First-principles data

| Formula | Space group | Case | Method | Result | measured |
|---|---|---|---|---|---|
| Ag$_3$TaTe$_4$ | P$\bar{4}$3m | temperature: 300, bands: hse06, carriers: holes, doping: 19 | phonons at Γ and the response to a field (r2SCAN+rVV10) | low-frequency dielectric constant used as input to AMSET 7.2; effective polar optical phonon energy ħω_po 13 meV | - |
| Ge$_3$TeSe$_2$ | P$\bar{3}$m1 | - | r2SCAN+rVV10 | shear modulus μ 20 GPa; E-modulus 48 GPa | - |
| CaTiO$_3$ | R$\bar{3}$ | temperature: 300 | HSE | c-axis lattice thermal conductivity at 300 K from the Boltzmann transport equation with HSE06 7.04 W m-1 K-1; increase in lattice thermal conductivity on isotopic purification at 300 K (HSE06) 0.4 % | CaTiO3 (Pnma): thermal conductivity 0.0473 W/(cm K) (317.8 K) |
| Li6NbTe4I3 | R3 | - | r²SCAN | net magnetization 0.00 μ_B/atom | - |
| ScAg$_3$In$_2$ | P6$_3$/mmc | - | r²SCAN | density ρ 8.31 g/cm^3; formation energy ΔE$_{cp}$ relative to the most competing phases 57 meV per atom; atomization energy per atom 3.11 eV per atom; electronic density of states at the Fermi level N(E$_F$) 0.42 per eV per atom | - |
| YN | F$\bar{4}$3m | wavelength: 266, thickness: 1000, diameter: 30, bias: 2, gap: HSE06, bands: semilocal | AMSET (on r2SCAN's bands) | μ$_n$ (photodiode) 53.3 cm² V⁻¹ s⁻¹; mobility μ$_p$ of holes in the photodiode material 36.3 cm² V⁻¹ s⁻¹ | - |
| Li2Nb2Rh2TlIn | P-4m2 | - | r2SCAN+rVV10 | K$_0$ 153 GPa | - |
| Mg$_2$Hg | P6$_2$22 | (11$\bar{2}$1) slab | r²SCAN | surface formation energy 0.59 J/m² | - |